DFT results

| Compound | Space group | System | Method | Defect formation energy [eV] |
|---|---|---|---|---|
| Ti2InN | R3m | neutral In vacancy, 28-atom cell, from the pure elements | r2SCAN+SOC | 1.8 |